First-principles data

According to r2SCAN, Sc₃As₂Se (C2/c) has an enthalpy of formation of -1.74 eV per atom.